First-principles data

* Li4SrN2 [I41/amd, #141]: MACE-MPA-0+D3(BJ) (machine-learned potential) bulk modulus B 61 GPa
* ordered Ga0.5Al0.5P0.5Sb0.5 [R3m, #160]: PET-OMat-S (machine-learned potential) bulk modulus B 56 GPa
* HfMoFe2Sb2 [R3m, #160]: PET-OMat-S (machine-learned potential) bulk modulus B 140 GPa
* CeZr3O8 [Pm-3m]: MACE-MPA-0 (machine-learned potential) bulk modulus B 223 GPa
* ordered InP0.8As0.2 [I-4m2, #119]: GGA-PBE bulk modulus B 57 GPa
* Al5GaP3As3 [P31m, #157]: GGA-PBE bulk modulus B 73 GPa
* In3Ga3P2As4 [C222]: MACE-MPA-0 (machine-learned potential) bulk modulus B 61 GPa
* Ga2PAs [Pmn21]: PET-OMAD-S (machine-learned potential) bulk modulus B 70 GPa
* B3 zinc oxide: PET-OMAD-S+D3(BJ) (machine-learned potential) bulk modulus B 149 GPa [experiment: ZnO (wurtzite, P63mc): bulk modulus = 139.4 GPa]
* B4SbAs3 [P-43m, #215]: PET-OMAD-S (machine-learned potential) bulk modulus B 122 GPa
* α-iron: r²SCAN bulk modulus B 177 GPa [experiment: bulk modulus = 169.8 GPa (293 K, soft iron)]
* In3Sb2P [I-4m2]: PET-OMat-S (machine-learned potential) bulk modulus B 42 GPa
* HfZrSn2Se8 [C2]: PET-OMat-S+D3(BJ) (machine-learned potential) bulk modulus B 20 GPa
* L12 AgAu3 [Pm-3m, #221]: EAM (force field) bulk modulus B 156 GPa
* W2NbC3 [Cm, #8]: SevenNet-l3i5 (machine-learned potential) bulk modulus B 301 GPa
* YTaSi2 [Pmc21, #26]: SevenNet-0 (machine-learned potential) bulk modulus B 150 GPa